| compound | space group | functional | magnetization M [Bohr magnetons per atom] |
|---|---|---|---|
| Re₃N | P6̄m2, hexagonal | r2SCAN+rVV10 | 0.00 |
| ZrHfSeS₅ | Pm, monoclinic | r2SCAN+rVV10 | 0.00 |